Computed values

FeCoPtNi [P2/m]
functional: LDA
density of states within about 0.2 eV of the Fermi level: 1.008 states/eV per atom
mean Fermi velocity: 2.988 10⁵ m/s
spin polarisation near the Fermi level: -41.26 %
largest spin moment on one atom: 2.715 μB